Simulation summary

Q: What does HSEsol give for ordered InI0.25Br0.75 in Pmm2?
A: The magnetic moment per atom is 0.0 μB per atom.

Task: estimate the HSE result for AgAu3Se2 in R-3m.
Answer: magnetic moment per atom 0.0 μB per atom